First-principles data

Compound, Space group, Functional, Result
Sn2Cs4Te7, "C2/c, #15", r2SCAN+rVV10, "band centre from the valence band top (filled shells, Te 5s) -10.01 eV; electrons per atom (filled shells, Te 5p) 4.6; band centre from the valence band top (filled shells, Te 5p) -1.30 eV"
PTeSe3, "P2_1/c, #14", r2SCAN+rVV10, "band centre from the valence band top (filled shells, Se 4p) -3.00 eV"
In6I3BrCl2, "C2/m, #12", r2SCAN+rVV10, "band centre from the valence band top (filled shells, Br 4p) -3.26 eV; electrons per atom (filled shells, Cl 3p) 5.4; band centre from the valence band top (filled shells, Cl 3p) -3.94 eV"
KAg2TaSe4, Ama2, r2SCAN+rVV10, "band centre from the valence band top (filled shells, Se 4p) -2.58 eV"
Ga5As2PS3, "Pmm2, #25", r²SCAN, "band centre from the valence band top (filled shells, As 4p) -2.87 eV; electrons per atom (filled shells, P 3p) 3.7; band centre from the valence band top (filled shells, P 3p) -3.25 eV; electrons per atom (filled shells, S 3p) 4.6; band centre from the valence band top (filled shells, S 3p) -2.83 eV"
InK9Se7, "P2_1/c, #14", r2SCAN+rVV10, "band centre from the valence band top (filled shells, Se 4p) -1.02 eV"
AuLaTeS, "Pbcm, #57", r2SCAN+rVV10, "band centre from the valence band top (filled shells, Te 5s) -11.38 eV; electrons per atom (filled shells, Te 5p) 4.4; band centre from the valence band top (filled shells, Te 5p) -2.88 eV; electrons per atom (filled shells, S 3p) 4.7; band centre from the valence band top (filled shells, S 3p) -3.11 eV"
MnHgTlCl5, "C2/c, #15", r2SCAN+U+rVV10, "band centre from the valence band top (filled shells, Mn 3d) -2.52 eV; electrons per atom (filled shells, Cl 3p) 5.6; band centre from the valence band top (filled shells, Cl 3p) -2.07 eV"
Ce3PdS6, Cmc21, r²SCAN, "band centre from the valence band top (filled shells, S 3p) -2.96 eV"
Ag2RbPSe2S2, "C2, #5", r2SCAN+rVV10, "band centre from the valence band top (filled shells, Se 4p) -3.09 eV; electrons per atom (filled shells, S 3p) 4.7; band centre from the valence band top (filled shells, S 3p) -3.66 eV"
ZnInPS, R3m, r²SCAN, "band centre from the valence band top (filled shells, P 3p) -2.44 eV; electrons per atom (filled shells, S 3p) 5.0; band centre from the valence band top (filled shells, S 3p) -3.27 eV"
LaSCl, "P2_1/c, #14", r2SCAN+rVV10, "band centre from the valence band top (filled shells, Cl 3p) -2.80 eV"
ScMnRbS3, "Cmcm, #63", r²SCAN, "band centre from the valence band top (filled shells, S 3p) -2.50 eV"
InNaSeS, "I2_12_12_1, #24", r2SCAN+rVV10, "band centre from the valence band top (filled shells, S 3p) -1.65 eV"
ThHg2Cs2I6, "C2/m, #12", r2SCAN+rVV10, "band centre from the valence band top (filled shells, Th 5f) -1.44 eV; electrons per atom (filled shells, I 5p) 5.4; band centre from the valence band top (filled shells, I 5p) -1.85 eV"
BaLaAuTe2S, Cmcm, r2SCAN+rVV10, "band centre from the valence band top (filled shells, Au 5d) -3.86 eV; electrons per atom (filled shells, Te 5s) 1.8; band centre from the valence band top (filled shells, Te 5s) -10.54 eV; electrons per atom (filled shells, Te 5p) 4.8; band centre from the valence band top (filled shells, Te 5p) -2.02 eV; electrons per atom (filled shells, S 3p) 4.9"